Computed values

| formula | symmetry | system | method | remark | result |
|---|---|---|---|---|---|
| tetragonal Ti2SnN3Br | P4/mmm, #123 | - | DFT (PBE) | doubtful: it includes the strain energy of another functional's geometry | enthalpy of formation -0.72 eV per atom |
| hexagonal ZrSiC2 | P63mc, #186 | - | PBE0@PBE | - | computed Eg 2.22 eV |
| D022 VAl3 | - | - | r2SCAN meta-GGA | - | D(E) averaged from about 0.4 eV below to about 0.4 eV above EF 0.203 states/eV per atom |
| Zn2SnGeO6 | C2/m | - | rigid-ion Morse (force field) | - | bulk elastic modulus 155 GPa |
| In3P2As | P3m1 | - | DFT (PBEsol) | - | computed lowest direct bandgap 0.150 eV |
| hexagonal MgZnSe2 (10-10) | P63mc, #186 | film 7.2 angstroms in thickness | HSE06@PBE | - | electron affinity 3.81 eV |
| orthorhombic WMo2Si6 | C222, #21 | - | r2SCAN meta-GGA | doubtful: it includes the strain energy of another functional's geometry | enthalpy of formation -0.37 eV per atom |
| B2 CoFe (110) | - | film 8.0 angstroms in thickness | r2SCAN meta-GGA | - | γ_surf 2.68 J/m2 |